First-principles data

Formula; Space group; System; Functional; Result
TiHfNbC3; P3m1; N substituting for C (next to 3 Hf and 3 Nb), 8.33% N; PBEsol; "lattice constant a 3.150 Å; lattice constant c 7.675 Å; average distance from the impurity site to the 6 nearest atoms 2.264 Å; ΔV_atom/V_atom -0.396 %"
Zn₂CdS₂Se; P3m1, no. 156; Al_{Cd} center, substitution level 1/4; PBEsol; "lattice constant a 3.942 Å; lattice constant c 9.777 Å; average distance from the impurity site to the 4 nearest atoms 2.370 Å; ΔV_atom/V_atom -0.387 %"
MgTaNbO6; P-421m; -; PBEsol; "lattice constant a 4.727 Å; lattice constant c 9.165 Å"
rutile magnesium fluoride; P4₂/mnm, no. 136; O_{F} center, biaxial ε_∥ = -2.4% on (001), 25% O; PBEsol; "lattice constant a 4.514 Å; lattice constant c 3.152 Å; average distance from the impurity site to the 3 nearest atoms 2.008 Å; ΔV_atom/V_atom 1.473 %"